{"formula": "(010) B5PAs2Sb2 surface", "sg": "Imm2", "case": "film thickness 6.9 Å", "xc": "HSE06", "electron affinity [eV]": 4.44}
{"formula": "InSbS", "sg": "C2/m", "case": "two-dimensional (2D) nanosheet, 1L", "xc": "HSE06+D3", "electron affinity [eV]": 3.22}
{"formula": "(100) KHBr2 surface", "sg": "I4/mcm", "case": "film thickness 14.5 Å", "xc": "SCAN", "electron affinity [eV]": 1.90}
{"formula": "(001) K2CdSnS4 surface", "sg": "I-42m", "case": "film thickness 16.8 Å", "xc": "PBEsol", "electron affinity [eV]": 5.53}